Simulation summary

Crystal & Symmetry & Method & Onset of strong absorption (10 per μm) [eV] & Reflectance at 589 nm [%] & Refractive index at 589 nm & Extinction coefficient at 589 nm & Refractive index at 193 nm & Extinction coefficient at 193 nm \\
\hline
Al2GeS & I-42d & B1WC & 2.840 & 28.68 & 3.306 & 0.000 & 1.718 & 2.418 \\